Computed values

With DFT-HSE06, we obtain for the N_O defect (next to 2 Pt and 1 Ti) in titanium platinum oxide TiPtO4 (I41md, no. 109) (1 of 24 replaced) (remark: doubtful: it includes the strain energy of another functional's geometry) an energy of substitution of 3.1 eV.

With DFT-HSE06, we obtain for a sheet of Hf2PtSe3Te3 a calculated largest spacing between adjacent energy levels near the Fermi level of 0.945 eV and a calculated highest occupied to lowest unoccupied eigenvalue gap of 0.945 eV.

Calculations on the Pt_Ni defect in CuAl2-type Ta2Ni (1 of 8 replaced) with AM05 yield a N(E) within ~0.4 eV of EF of 0.910 states/eV per atom.

Calculations on the Pt_i⁰ defect in Sn2Pt3S3Se7 (P3m1, no. 156) (calculated in a cell of 45 atoms) with DFT-HSE06 (remark: doubtful: the cells may differ in a second way, such as a distortion that only some of them made, so their differences needn't come from the stated change) yield a N(E) within ~0.4 eV of EF of 0.112 states/eV per atom.

Calculations on wolframite nickel tungstate (010) (16.9 Å thick) with r²SCAN+rVV10 (remark: not the ground state) yield a highest spin magnetic moment among all atomic sites of 1.689 μB.

Calculations on Ba4As2O (100) (I4mm, no. 107) (10.1 Å thick) with DFT-HSE06 yield a calculated bandgap energy of 0.9 eV.

Calculations on a film, in (001) orientation, of Mn-Al compound Mn4Al3 (around 10 Å thick, {100} surface in the parent cubic setting, substitutional Cd on the outermost Al sites) with DFT (LDA) yield a magnetization M of 0.1 μB per atom.

Calculations on the copper indium gallium sulfide Cu2InGaS4 (I-42m, no. 121) with DFT-HSE06 yield a formation energy from the elements of -0.7 eV per atom.